Simulation summary

Fe₂ZrSi in Fm3̄m, bismuth replacing silicon, 1 out of 8 | LDA (remark: doubtful) | net spin moment of the cell: 0.000 μB | largest spin moment on one atom: 0.000 μB
Y3Sc4N7 in Immm, C substituting for N (site 3 of 4), 1 in 14 | LDA (remark: doubtful) | net spin moment of the cell: 0.480 μB | largest spin moment on one atom: 0.122 μB
M-type LuTaO4 in C2/c, Ca substituting for Ta, 1 in 4 | BEEF-vdW | net spin moment of the cell: 3 μB | largest spin moment on one atom: 0.519 μB
tantalum(V) oxide (Ta₂O₅) in Pmmn, indium replacing tantalum, with 25% indium | PBEsol (remark: doubtful: the moment doesn't fit the electron count, so bands are partly filled on this k-mesh) | net spin moment of the cell: 1.48 μB | largest spin moment on one atom: 0.729 μB
Nb₂LaRb₂O₇Cl in P4/mmm, nitrogen replacing oxygen (6-fold site), with 14.3% nitrogen | AM05 | net spin moment of the cell: 1 μB
barium pyrovanadate (Ba₂V₂O₇) in P1̄, molybdenum replacing vanadium (5-fold site), 1 out of 8 | PBEsol (remark: doubtful: the cell isn't fully relaxed) | net spin moment of the cell: 1 μB | largest spin moment on one atom: 0.312 μB
Cd4Zn2S5Se in P3m1, Sb substituting for Cd (site 1 of 4), 1 in 12 | LDA (remark: doubtful: the moment doesn't fit the electron count, so bands are partly filled on this k-mesh) | net spin moment of the cell: 0.773 μB | largest spin moment on one atom: 0.160 μB
CuBC4N4 in P-43m, Re substituting for Cu, 1 in 4 | LDA | net spin moment of the cell: 2 μB | largest spin moment on one atom: 0.948 μB
Lu₂CaO₄ in Cmcm, antimony replacing calcium, 1 out of 4 | PBEsol | net spin moment of the cell: 1 μB | largest spin moment on one atom: 0.172 μB
Al₆C₃N₂ in R3̄m, chromium replacing aluminum (next to 3 C), 1 out of 18 | PBEsol (remark: doubtful: the moment doesn't fit the electron count, so bands are partly filled on this k-mesh) | net spin moment of the cell: 2.041 μB | largest spin moment on one atom: 1.680 μB
Y₂SrF₈ in P4/mmm, neutral fluorine self-interstitial, supercell of 33 atoms | r2SCAN (remark: doubtful) | net spin moment of the cell: 1 μB | largest spin moment on one atom: 0.723 μB
Rb3SbF6 in R3, Hf substituting for Sb, 1 in 4 | vdW-DF2 (remark: doubtful) | net spin moment of the cell: 0.001 μB | largest spin moment on one atom: 0.000 μB